Simulation summary

BiO8V2Y [I-4m2] / DFT (r2SCAN) / first-order pressure coefficient of the electronic gap: -28.1 meV/GPa / computed ∂Eg/∂(ln V): 3.62 eV / computed logarithmic volume derivative of the minimum direct bandgap: 2.28 eV / K: 129 GPa
Ba(O2)5 [P4/mmm] / r2SCAN+rVV10 / first-order pressure coefficient of the electronic gap: -54.6 meV/GPa / computed ∂Eg/∂(ln V): 0.56 eV / computed logarithmic volume derivative of the minimum direct bandgap: 0.56 eV / fractional change in magnetic moment per fractional change in volume: 0.02 / K: 10.3 GPa
ordered BaHf0.5Ti0.5O3 [Fm-3m] / DFT (r2SCAN) / first-order pressure coefficient of the electronic gap: 18.6 meV/GPa / computed ∂Eg/∂(ln V): -3.27 eV / computed logarithmic volume derivative of the minimum direct bandgap: -3.27 eV / K: 176 GPa
α-CaH2 / DFT (r2SCAN) / first-order pressure coefficient of the electronic gap: 2.0 meV/GPa / computed ∂Eg/∂(ln V): -0.10 eV / computed logarithmic volume derivative of the minimum direct bandgap: -0.69 eV / K: 48.8 GPa
Ag2BaS2Se2Sn [C2] / r2SCAN+rVV10 / first-order pressure coefficient of the electronic gap: -59.6 meV/GPa / computed ∂Eg/∂(ln V): 2.19 eV / computed logarithmic volume derivative of the minimum direct bandgap: 1.88 eV / K: 36.7 GPa
CKN7 [P21/c] / DFT (r2SCAN) / first-order pressure coefficient of the electronic gap: -65.9 meV/GPa / computed ∂Eg/∂(ln V): 0.87 eV / computed logarithmic volume derivative of the minimum direct bandgap: 1.13 eV / K: 13.3 GPa
BRbS2 [R-3c] / r2SCAN+rVV10 / first-order pressure coefficient of the electronic gap: -42.3 meV/GPa / computed ∂Eg/∂(ln V): 0.75 eV / computed logarithmic volume derivative of the minimum direct bandgap: 0.75 eV / K: 17.6 GPa
Ba3Ga3NbO14Si2 [P321] / DFT (r2SCAN) / first-order pressure coefficient of the electronic gap: 34.6 meV/GPa / computed ∂Eg/∂(ln V): -3.42 eV / computed logarithmic volume derivative of the minimum direct bandgap: -3.18 eV / K: 98.8 GPa
BaLa2O7Sc2 [P42/mnm] / DFT (r2SCAN) / first-order pressure coefficient of the electronic gap: 16.6 meV/GPa / computed ∂Eg/∂(ln V): -2.34 eV / computed logarithmic volume derivative of the minimum direct bandgap: -1.94 eV / K: 142 GPa
ClH8N4P [Pbcn] / r2SCAN+rVV10 / first-order pressure coefficient of the electronic gap: 186 meV/GPa / computed ∂Eg/∂(ln V): -2.49 eV / computed logarithmic volume derivative of the minimum direct bandgap: -2.49 eV / K: 13.4 GPa
C10H12N2NiO6S2 [P-1] / r2SCAN+rVV10 / first-order pressure coefficient of the electronic gap: -65.0 meV/GPa / computed ∂Eg/∂(ln V): 1.46 eV / computed logarithmic volume derivative of the minimum direct bandgap: 0.86 eV / fractional change in magnetic moment per fractional change in volume: -0.05 / K: 22.4 GPa
MnZrF6·5H2O [C2] / r2SCAN+U+rVV10 / first-order pressure coefficient of the electronic gap: -120 meV/GPa / computed ∂Eg/∂(ln V): 4.78 eV / computed logarithmic volume derivative of the minimum direct bandgap: 4.75 eV / fractional change in magnetic moment per fractional change in volume: 0.01 / K: 40.0 GPa
C14H16N2S4 [C2/c] / r2SCAN+rVV10 / first-order pressure coefficient of the electronic gap: -165 meV/GPa / computed ∂Eg/∂(ln V): 1.97 eV / computed logarithmic volume derivative of the minimum direct bandgap: 2.02 eV / K: 12.0 GPa
BaCdFSb [P4/nmm] / r2SCAN+rVV10 / first-order pressure coefficient of the electronic gap: -16.7 meV/GPa / computed ∂Eg/∂(ln V): 0.74 eV / computed logarithmic volume derivative of the minimum direct bandgap: 0.74 eV / K: 44.0 GPa
Al6Ca5O14 [Cmc21] / DFT (r2SCAN) / first-order pressure coefficient of the electronic gap: 37.8 meV/GPa / computed ∂Eg/∂(ln V): -4.24 eV / computed logarithmic volume derivative of the minimum direct bandgap: -4.10 eV / K: 112 GPa
Bi2S4Zn [C2/m] / DFT (r2SCAN) / first-order pressure coefficient of the electronic gap: -66.4 meV/GPa / computed ∂Eg/∂(ln V): 2.07 eV / computed logarithmic volume derivative of the minimum direct bandgap: 2.38 eV / K: 31.2 GPa